Computed values

Within HSE06, tetragonal FeBi₂(1 0 1) surface (space group I4/mcm) (d_slab = 4.4 Å) (remark: doubtful: it includes the strain energy of another functional's geometry) is found to have a surface formation energy of 0.44 J/m^2.
Within HSE06, the (010) surface of Mg2CdSe3 (space group Cc) (19.0 Å film) is found to have a surface formation energy of 0.41 J/m^2.
orthorhombic CaMgNi₂In₄(0 1 0) surface (space group Amm2) (d_slab = 10.5 Å) was studied in r2SCAN+rVV10 (remark: doubtful: it includes the strain energy of another functional's geometry), where its surface formation energy equals 1.24 J/m^2.
Within r2SCAN+D3(BJ), the (101) surface of Ti5RhPd4 (space group P4/mmm) (8.4 Å film) is found to have a surface formation energy of 2.68 J/m^2.